DFT results

| Formula | Symmetry | Theory | Remark | Heat of formation [eV/atom] | experiment |
|---|---|---|---|---|---|
| LiMgTlF4 | I4mm | RPA@r2SCAN | - | -2.91 | - |
| HfTiMoAu | P4mm | HSE06 | - | -0.34 | - |
| Fr2KYBr6 | Fm-3m | PET-MAD-S 1.6 (machine-learned potential) | - | -2.21 | - |
| Ti3Ni2Zn3 | P-62m | LDA | doubtful: it includes the strain energy of another functional's geometry | -0.32 | - |
| BaPdPt2O6 | Cmmm | HSE06 | - | -0.95 | - |
| Nb2O5 | Pmmn | OFR2 | doubtful: it includes the strain energy of another functional's geometry | -2.75 | Nb2O5 (high-temperature form, P2/m): formation enthalpy = -454 kcal/mol (298 K) |
| AgCoSe2 | I-42d | r²SCAN | - | -0.16 | - |
| ordered Sc0.25Ga0.5Al0.25N | R-3m | PET-MAD-S 1.6 (machine-learned potential) | - | -0.99 | - |
| K2SnSeTe | P21/m | rev-vdW-DF2 | doubtful: it includes the strain energy of another functional's geometry | -0.85 | - |
| LiZnP | P4/nmm | LDA | doubtful: it includes the strain energy of another functional's geometry | -0.48 | - |
| Pt3Se8 | R-3 | LAK | doubtful: it includes the strain energy of another functional's geometry | -0.14 | - |
| GaAl7N4As4 | R3m | optB88-vdW | doubtful: it includes the strain energy of another functional's geometry | -0.65 | - |
| ordered Zn0.5Cd0.5Ga2O4 | C2/m | r2SCAN+D4 | - | -1.89 | - |
| ordered AuSn0.75Ge0.25As | P1 | HSE06 | - | -0.09 | - |
| Ta3Ir | Pm-3n | optB88-vdW | - | -0.48 | - |
| Ti2TaGe2Si4 | C222 | MACE-MPA-0 (machine-learned potential) | - | -0.45 | - |